- MgCe2Rb2S6 (C2/m): r2SCAN+rVV10 shifted to the HSE06 gap refractive index extrapolated to infinite wavelength 2.24, ε_inf 5.02, refractive index at 589 nm 2.47, Δn (long-wavelength limit) 0.244, optical birefringence at 589 nm 0.390, photon energy hν at the 1 per micron onset of direct absorption 2.65 eV
- ZrTeSe4 (P2/m): r2SCAN+rVV10 shifted to the HSE06 gap refractive index extrapolated to infinite wavelength 3.89, ε_inf 15.1, refractive index at 589 nm 4.61, Δn (long-wavelength limit) 1.132, optical birefringence at 589 nm 1.981, photon energy hν at the 1 per micron onset of direct absorption 1.27 eV
- LaCo2PaO6 (R-3): r2SCAN+U shifted to the HSE06 gap refractive index extrapolated to infinite wavelength 1.98, ε_inf 3.93, refractive index at 589 nm 2.03, Δn (long-wavelength limit) 0.047, optical birefringence at 589 nm 0.053, Abbe's number 31
- EuB2S4 (P21/c): r2SCAN shifted to the HSE06 gap refractive index extrapolated to infinite wavelength 2.22, ε_inf 4.95, refractive index at 589 nm 2.31, Δn (long-wavelength limit) 0.043, optical birefringence at 589 nm 0.048, Abbe's number 17
- Co2PbCs3F9 (P-3m1): r2SCAN+U shifted to the HSE06 gap refractive index extrapolated to infinite wavelength 1.64, ε_inf 2.69, refractive index at 589 nm 1.66, Δn (long-wavelength limit) 0.001, optical birefringence at 589 nm 0.001, Abbe's number 53
- K3NpO4(OH)2·2H2O (P21/c): r2SCAN shifted to the HSE06 gap + SOC refractive index extrapolated to infinite wavelength 1.68, ε_inf 2.83, refractive index at 589 nm 1.71, Δn (long-wavelength limit) 0.145, optical birefringence at 589 nm 0.161, Abbe's number 32
- BaZnBe2(BO3)2F2 (P-3): r2SCAN shifted to the HSE06 gap refractive index extrapolated to infinite wavelength 1.66, ε_inf 2.77, refractive index at 589 nm 1.68, Δn (long-wavelength limit) 0.038, optical birefringence at 589 nm 0.039, Abbe's number 82
- FrHgPo (Immm): r2SCAN+rVV10 shifted to the HSE06 gap refractive index extrapolated to infinite wavelength 3.94, ε_inf 15.6, refractive index at 589 nm 2.78, Δn (long-wavelength limit) 3.177, optical birefringence at 589 nm 0.755, photon energy hν at the 1 per micron onset of direct absorption 0.37 eV
- Li2Mg5H12 (C2/m): r2SCAN shifted to the HSE06 gap refractive index extrapolated to infinite wavelength 1.93, ε_inf 3.74, refractive index at 589 nm 2.00, Δn (long-wavelength limit) 0.033, optical birefringence at 589 nm 0.039, Abbe's number 21
- NaSr2AcS4 (P2/m): r2SCAN+rVV10 shifted to the HSE06 gap refractive index extrapolated to infinite wavelength 2.12, ε_inf 4.51, refractive index at 589 nm 2.21, Δn (long-wavelength limit) 0.046, optical birefringence at 589 nm 0.053, Abbe's number 16
- MnRbH3 (P63/mmc): r2SCAN shifted to the HSE06 gap refractive index extrapolated to infinite wavelength 1.89, ε_inf 3.58, refractive index at 589 nm 2.03, Δn (long-wavelength limit) 0.299, optical birefringence at 589 nm 0.391, photon energy hν at the 1 per micron onset of direct absorption 2.67 eV
- BiDy3O7 (Cmcm): r2SCAN shifted to the HSE06 gap refractive index extrapolated to infinite wavelength 2.06, ε_inf 4.24, refractive index at 589 nm 2.13, Δn (long-wavelength limit) 0.070, optical birefringence at 589 nm 0.079, Abbe's number 18
- Th5La2O13 (R3m): r2SCAN shifted to the HSE06 gap refractive index extrapolated to infinite wavelength 2.03, ε_inf 4.12, refractive index at 589 nm 2.07, Δn (long-wavelength limit) 0.007, optical birefringence at 589 nm 0.007, Abbe's number 42
- KAl(NH2)4 (C2221): r2SCAN shifted to the HSE06 gap refractive index extrapolated to infinite wavelength 1.56, ε_inf 2.44, refractive index at 589 nm 1.58, Δn (long-wavelength limit) 0.020, optical birefringence at 589 nm 0.026, Abbe's number 44
- InAlSnF6 (Cm): r2SCAN+rVV10 shifted to the HSE06 gap refractive index extrapolated to infinite wavelength 1.78, ε_inf 3.16, refractive index at 589 nm 1.83, Δn (long-wavelength limit) 0.050, optical birefringence at 589 nm 0.060, Abbe's number 21
- BaGa2Te4 (Cccm): r2SCAN+rVV10 shifted to the HSE06 gap refractive index extrapolated to infinite wavelength 2.75, ε_inf 7.59, refractive index at 589 nm 3.17, Δn (long-wavelength limit) 0.273, optical birefringence at 589 nm 0.364, photon energy hν at the 1 per micron onset of direct absorption 2.40 eV